rhombohedral Ru2Ni2Ac2PbBaO12 [R-3] by DFT-r2SCAN -> energy relative to competing phases -14 meV per atom
triclinic MoBa3OSe4 [P-1] by DFT-r2SCAN -> energy relative to competing phases 90 meV per atom, N(EF) 0.07 per eV per atom
monoclinic ScSb3Te6 [P21/m] by r²SCAN+rVV10 -> energy relative to competing phases 5 meV per atom
MgSc2WTe6 [P1] by r²SCAN+rVV10 -> energy relative to competing phases 41 meV per atom, atomisation energy per atom 4.29 eV per atom, N(EF) 0.08 per eV per atom
triclinic Tc3Mo4TaNa7O24 [P1] by r²SCAN+U -> energy relative to competing phases 50 meV per atom
tetragonal GaZn3Ni8Co4 [P4/mmm] by DFT-r2SCAN -> energy relative to competing phases 60 meV per atom, atomisation energy per atom 4.07 eV per atom, N(EF) 0.55 per eV per atom
triclinic NbGa2O5 [P1] by DFT-r2SCAN -> energy relative to competing phases 24 meV per atom
triclinic Ir2BaO5 [P-1] by DFT-r2SCAN -> energy relative to competing phases 57 meV per atom
rhombohedral SrSi9 [R-3m] by DFT-r2SCAN -> energy relative to competing phases 19 meV per atom, N(EF) 0.05 per eV per atom
Nb6CrGa3N2 [R32] by DFT-r2SCAN -> energy relative to competing phases 8 meV per atom, N(EF) 0.42 per eV per atom
AgSbTeS [C2/m] by vdW-DF3-opt2 -> energy relative to competing phases 67 meV per atom
orthorhombic SnIr5RhScB [Imm2] by DFT-r2SCAN (remark: with spin-orbit coupling) -> energy relative to competing phases 61 meV per atom
orthorhombic MgSe [Pnma] by DFT-r2SCAN -> energy relative to competing phases 63 meV per atom
monoclinic MgSc2GeP4 [Pm] by r²SCAN+rVV10 -> energy relative to competing phases 65 meV per atom, N(EF) 0.07 per eV per atom
trigonal VNbS3 [P-3c1] by r²SCAN+rVV10 -> energy relative to competing phases 11 meV per atom, N(EF) 0.02 per eV per atom
tetragonal AgIr2Cr [P4/mmm] by DFT-r2SCAN -> energy relative to competing phases 44 meV per atom, atomisation energy per atom 5.29 eV per atom, N(EF) 0.64 per eV per atom
tetragonal Tc4WTaZr4C5 [P4mm] by DFT-r2SCAN (remark: with spin-orbit coupling) -> energy relative to competing phases 42 meV per atom
MoNi2ZnP3 [Pm] by r²SCAN+rVV10 -> energy relative to competing phases 64 meV per atom
Mn2NiGa [Fm-3m] by DFT-r2SCAN -> energy relative to competing phases 45 meV per atom, N(EF) 0.51 per eV per atom
Hf3Nb2Fe5Sb5 [Imm2] by DFT-r2SCAN (remark: with spin-orbit coupling) -> energy relative to competing phases 63 meV per atom
trigonal ordered Ba0.6Ca0.4O [P3] by DFT-r2SCAN -> energy relative to competing phases 59 meV per atom, atomisation energy per atom 5.33 eV per atom